Simulation summary

## 1T-ZrTe2 [P-3m1], Mo substituting for Zr, 1 in 9
OFR2 results
remark: doubtful: it includes the strain energy of another functional's geometry
energy of substitution: 3.3 eV

## RbKNaSb [P-3m1], point defect Bi_Sb, site fraction 1/8
PBEsol+D3(BJ) results
remark: doubtful: it includes the strain energy of another functional's geometry
energy of substitution: 0.2 eV